Calculated properties

PET-OMAD-S (machine-learned potential) gives CaZnAl in Imma a lowest optical phonon frequency at Γ (imaginary shown as negative) of 104.8 cm^-1. r²SCAN-L predicts that GaAl2N2P in P3m1 (-2.25% [11-20] uniaxial strain) has a computed bandgap of 0.00 eV. PET-OMAD-S (machine-learned potential) gives LaRhGa3 in I4mm a volume per atom of 19.2 Å3/atom. HSE06 hybrid DFT predicts that Mn3CuN in P-4m2 has a volume per atom of 13.1 Å3/atom. HSE06 hybrid DFT gives PtCu4 in I4/m a volume per atom of 12.7 Å3/atom. r2SCAN meta-GGA predicts that stannite CuZn2InS4 in I-42m (+2.4% [110] uniaxial strain) (remark: without LO-TO splitting) has an ω_max(Γ) of 332 cm^-1. r2SCAN meta-GGA predicts that HfPt2Zn in P4/mmm has an enthalpy of formation of -0.79 eV/atom. PET-OMat-S (machine-learned potential) gives ordered Mg0.2Hg0.8Se0.8Te0.2 in I-4m2 (+1.2% equibiaxial strain in (001)) (remark: without LO-TO splitting) an ω_max(Γ) of 256 cm^-1. DD-r²SCANH predicts that YBiS3 in P21/m has a computed bandgap of 1.77 eV. DFT (PBEsol) predicts that ordered Sc0.25In0.25Ga0.5N in P3m1 has a volume per atom of 13.1 Å3/atom. DFT (PBEsol) predicts that Ca2AuGa3 in Cm has a lowest optical phonon frequency at Γ (imaginary shown as negative) of 71.67 cm^-1, a total EPC strength λ of 0.359 and an electronic mean free path at T = 300 K of 7.450 nm. HSE06 hybrid DFT predicts that Ti3Cu in Pm-3n (using the Ti3Pd cell parameters) has an average DOS within approximately ±0.2 eV of the Fermi level of 0.598 states/eV per atom.